Q: What does DFT (LDA) give for a neutral neptunium vacancy in NpAl2 (Fd-3m) (Np-rich limit, 24-atom supercell)?
A: The energy of formation is 1.04 eV.

Q: What does DFT-r2SCAN give for Rb6Tl3As2P (C2)?
A: The vt (polycrystal) is 1.240 km s⁻¹ and the Debye temperature from elastic constants is 121.3 K.

Task: estimate the MACE-MPA-0 (machine-learned potential) result for Ti4Nb3 (I4/mmm) (remark: doubtful: it relaxed to a cell whose proportions differ from the given one's by over 8%).
Answer: cell volume per atom 17.6 Å^3/atom

Q: What does DFT-r2SCAN give for Mg substituting for Zn (site 3 of 3) in YZn12 (C2/m) (1 in 24)?
A: The density of states N(E) averaged over approximately EF ± 0.4 eV is 0.212 states/eV per atom.